Calculated properties

formula, space group, functional, "linear specific heat coefficient γel (r2SCAN, incl. any SOC correction) [mJ/(mol K²)]"
δ′-dititanium nitride, I41/amd, r²SCAN with the coupling to phonons, 3.90